Simulation summary

Compound & Space group & Case & Theory & Remark & Result & experiment \\
\hline
In$_{2}$GaAlSe$_{6}$ & - & 2D form, in-plane ε$_{xx}$ = ε$_{yy}$ = +3% & PBEsol & - & hole effective mass m$_{h}$* harmonically averaged over directions 0.522 mₑ; energy relative to the unstrained structure 7.811 meV per atom; average in-plane stress σ$_{2D}$ (+ tensile, − compressive) 0.972 N/m & - \\
Al$_{7}$As$_{4}$Sb$_{3}$ & R3m, No. 160 & (0001) biaxial strain, ε = +1% & optB88-vdW & - & hole effective mass m$_{h}$* harmonically averaged over directions 0.237 mₑ & - \\
In$_{2}$Al$_{3}$NAs$_{4}$ & Cm, No. 8 & - & r2SCAN & doubtful: the gap is so narrow that the bands may be inverted & hole effective mass m$_{h}$* harmonically averaged over directions 0.393 mₑ & - \\
Pb$_{3}$ZrTi$_{2}$O$_{9}$ & Pm, No. 6 & (010) biaxial strain, ε = -0.8% & PBE & doubtful & hole effective mass m$_{h}$* harmonically averaged over directions 0.581 mₑ & - \\
Cd$_{4}$ZnSe$_{5}$ & I-4m2, No. 119 & uniaxial strain ∥ [001]: +1.6%, transverse dimensions constant & r2SCAN & - & hole effective mass m$_{h}$* harmonically averaged over directions 0.236 mₑ; energy relative to the unstrained structure 1.244 meV per atom; σ$_{uniaxial}$ (tensile > 0) 1.110 GPa & - \\
Se & P3$_{1}$21, No. 152 & +3% biaxial strain parallel to (0001), zero out-of-plane strain & PBEsol+D3(BJ) & doubtful: the gap is so narrow that the bands may be inverted & hole effective mass m$_{h}$* harmonically averaged over directions 0.153 mₑ & unstrained Se (trigonal, P3121): hole mass = 1.4 m_e (density-of-states) \\
Pb$_{2}$LaNbO$_{6}$ & Pmm2, No. 25 & uniaxial strain ∥ [001]: -2% & PBEsol & doubtful & hole effective mass m$_{h}$* harmonically averaged over directions 0.917 mₑ & - \\
AlIn4GaTe3Se3 & - & sheet, +1.5% biaxial strain in its plane & r2SCAN & - & hole effective mass m$_{h}$* harmonically averaged over directions 2.210 mₑ; energy relative to the unstrained structure 3.565 meV per atom; average in-plane stress σ$_{2D}$ (+ tensile, − compressive) 1.044 N/m & - \\
rock-salt AgBr & Fm-3m & - & GFN1-xTB (tight binding) & - & hole effective mass m$_{h}$* harmonically averaged over directions 0.694 mₑ & hole mass = 1.71 m_e (single crystal, polaron mass; one of two values from band anisotropy, cyclotron resonance) \\
NaIO$_{2}$H$_{2}$ & Cmcm, No. 63 & - & LAK & doubtful & hole effective mass m$_{h}$* harmonically averaged over directions 1.117 mₑ & - \\
Cs2CaH2Cl2 & P4/mmm & - & WC & - & hole effective mass m$_{h}$* harmonically averaged over directions 3.514 mₑ & - \\
Pb$_{2}$ZrSnO$_{6}$ & Pmm2, No. 25 & uniaxial strain ∥ [100]: +1.5% & mBJ & doubtful & hole effective mass m$_{h}$* harmonically averaged over directions 1.070 mₑ & - \\
Pb2HfTiO6 & Fm-3m & - & LDA & - & hole effective mass m$_{h}$* harmonically averaged over directions 0.428 mₑ & - \\
high tridymite (SiO$_{2}$) & - & - & PBE+D3(BJ) & doubtful & hole effective mass m$_{h}$* harmonically averaged over directions 1.444 mₑ & - \\
Sr$_{2}$HfTiO$_{6}$ & Amm2, No. 38 & (001) biaxial strain, ε = +1.5% & BLYP+U & doubtful & hole effective mass m$_{h}$* harmonically averaged over directions 1.581 mₑ & - \\
Zn2SnGeN4 & Pc & - & GLLB-SC & - & hole effective mass m$_{h}$* harmonically averaged over directions 0.351 mₑ & - \\
Zr$_{2}$S$_{3}$Se & P3m1, No. 156 & - & LDA & - & hole effective mass m$_{h}$* harmonically averaged over directions 0.279 mₑ & - \\
La2Y2N3F3 & Pm & +1.6% uniaxial strain along [001] & PBE & - & hole effective mass m$_{h}$* harmonically averaged over directions 1.289 mₑ; energy relative to the unstrained structure 1.293 meV per atom; σ$_{uniaxial}$ (tensile > 0) 1.574 GPa & - \\
KAsO$_{2}$ & R-3m, No. 166 & - & PBE & - & hole effective mass m$_{h}$* harmonically averaged over directions 2.207 mₑ & - \\
Mg$_{3}$Zn$_{5}$O$_{8}$ & Pm, No. 6 & uniaxial strain ∥ [001]: +1% & PW91 & - & hole effective mass m$_{h}$* harmonically averaged over directions 0.754 mₑ & - \\
AsNbO$_{4}$ & Pna2$_{1}$, No. 33 & - & PBEsol & doubtful & hole effective mass m$_{h}$* harmonically averaged over directions 2.567 mₑ & - \\
Lu$_{4}$InNbO$_{10}$ & Cc, No. 9 & - & PBE & doubtful & hole effective mass m$_{h}$* harmonically averaged over directions 7.754 mₑ & - \\
rhombohedral LuYAl2O6 & R32, #155 & - & MS2 & - & hole effective mass m$_{h}$* harmonically averaged over directions 0.905 mₑ & - \\
SrCaAlTaO$_{6}$ & F-43m, No. 216 & - & PBEsol & doubtful & hole effective mass m$_{h}$* harmonically averaged over directions 1.108 mₑ & - \\